Simulation summary

DFT (PBE) run on BeCd2S2Se (P3m1) finished: mass per unit volume = 4.518 g/cc, mean nearest-neighbor separation = 2.354 Å, cell parameter a = 4.006 Å, unit cell dimension c = 9.968 Å, Be-site bond length averaged over the 4 nearest neighbours = 2.321 Å
rigid-ion Morse (force field) run on TiSnSr2O6 (#225), +1.2% uniaxial strain along [110] finished: strain energy = 1.350 meV/atom, uniaxial stress (tension positive) = 2.818 GPa
DFT (PBEsol) run on Mo3ZrN4 (#164) finished: formation energy = -0.84 eV atom⁻¹
DFT (PBEsol) run on VNbTaZrC4 (#160) finished: DOS(E_F) = 0.423 states/eV per atom, polycrystalline shear modulus in the Voigt-Reuss-Hill approximation = 204.6 GPa, polycrystalline Young's modulus (Hill) = 500.0 GPa, second-order elastic constant C11 = 560.7 GPa, second-order elastic constant C12 = 153.8 GPa, second-order elastic constant C13 = 185.8 GPa
PET-MAD-S 1.6+D3(BJ) (machine-learned potential) run on Cu3PS4 (#31), +4.5% shear strain between [100] and [001] finished: strain energy = 3.343 meV/atom, shear stress σ_s = 1.408 GPa
PET-OMat-S (machine-learned potential) run on Fe3CoPdAu (Amm2) finished: formation energy = 0.03 eV atom⁻¹
PET-MAD-S 1.6 (machine-learned potential) run on PdPt3GeSi3 (#6), +1.6% biaxial strain in the (001) plane finished: V/N = 15.6 Å^3/atom
PET-OMat-S (machine-learned potential) run on LuNiFeO4 (R3m), -1% biaxial strain in the (0001) plane finished: strain energy = 1.985 meV/atom, average in-plane stress (tensile positive) = -2.616 GPa
DFT (r2SCAN) run on ZnSnSeTe (#156) finished: formation energy = -0.36 eV atom⁻¹
DFT (PBEsol) run on CuIn3As2Se2 (P-4m2) finished: cell parameter a = 4.225 Å, unit cell dimension c = 11.70 Å, mass per unit volume = 5.694 g/cc, mean nearest-neighbor separation = 2.542 Å, minimum first-shell distance around Se = 2.417 Å, maximum distance from Se to its first-shell neighbors = 2.638 Å
DFT (PBE) run on AlSc3N4 (#166), -0.75% biaxial strain in the (10-10) plane finished: calculated bandgap = 0.22 eV
HSE06@PBE run on AlInN2 (#187), at 4 GPa finished: calculated minimum direct band gap = 2.579 eV [measured: Al0.5In0.5N (alloy, wurtzite, P63mc): optical gap 2.56 eV (film, sputtered on sapphire, degenerate n-type 10^20-10^21 cm-3, Burstein-Moss shifted)]